ScMo5 in C2/m, (100) surface, 9.6 Å film; DFT-r2SCAN; surface energy γ: 3.14 J m-2
Y2Se3 in Fddd, (001) surface, 12.1 Å film; HISS; electron affinity: 3.17 eV